First-principles data

* MoSe₈V₃ (Pm, #6): r²SCAN+rVV10 spin polarisation of current 5 %